Computed values

## Ba2InPbP in P21/m, (010) surface, 4.7 Å film
DFT-PBEsol results
surface energy: 0.47 J/m^2